Calculated properties

GdZnIn [P63/mmc], (0001) surface, ending in half a plane of Gd over ZnIn by r2SCAN -> WF 2.50 eV
Ga<sub>4</sub>NbO<sub>8</sub>(20-1) surface [C2/m], terminated by O over Ga by r2SCAN -> WF 5.35 eV